Computed values

- scheelite-type CaMoO₄ (space group I4₁/a), (112) surface plane: DFT-r2SCAN surface energy 0.63 J/m^2
- hexagonal Ni₇B₃ (space group P6₃mc), (213̄1) surface plane, without spin polarization: DFT-r2SCAN surface energy 2.48 J/m^2
- orthorhombic Sm₂InTe (space group Cmcm), (010) surface plane: r²SCAN+rVV10 surface energy 0.56 J/m^2
- ZnAlSbTe (space group P3m1), (11-21) surface: r²SCAN+rVV10 (remark: may be polar) surface energy 0.70 J/m^2
- orthorhombic LaNbN₂ (space group Pnma), (112) surface plane: DFT-r2SCAN surface energy 1.37 J/m^2
- orthorhombic Nb₃N (space group Pnma), (120) surface plane: DFT (LDA) surface energy 2.95 J/m^2
- cubic NiBi₃ (space group Im3̄), (110) surface plane, without spin polarization: r²SCAN+rVV10 surface energy 0.71 J/m^2
- hexagonal Mo₄N₃ (space group P6₃/mmc), (0001) surface plane: DFT-r2SCAN surface energy 2.00 J/m^2